Computed values

When tetragonal TaMo₈Fe (No. 83) is calculated with phonons alone in PBEsol, with the spins held in order, at 300 K, the phonon-limited resistivity at 300 K is 12.33 μΩ cm and the phonon-limited mean free path of electrons at 300 K is 10.9 nm.